Simulation summary

HSE06 on r²SCAN geometries predicts that a Ga atom (bonded to 5 O at 1.85 to 2.06 Å) in amorphous indium gallium zinc oxide with an atomic ratio of In:Ga:Zn = 2:3:1 (melt-quench model no. 5, without defects) (remark: such values missed their lab check; a learned potential made the glass) has a C_Q (e²qQ/h) of ⁷¹Ga of -14.7 MHz.